DFT results

compound & symmetry & system & method & remark & highest-frequency Γ mode without LO–TO splitting [cm⁻¹] \\
\hline
Sc2Pd2ZnAu & Amm2 & - & PET-MAD-S 1.6 (machine-learned potential) & without LO-TO splitting & 250 \\
GaHg2CuSe4 & I-4, #82 & +1.5% shear, axes [110] and [001] & GAM & without LO-TO splitting & 207 \\
SrCaSeTe & R3m & - & PET-OMat-S+D3(BJ) (machine-learned potential) & without LO-TO splitting & 210 \\
CuK3O2 & Ibam, #72 & - & r²SCAN+D3(BJ) & without LO-TO splitting & 531 \\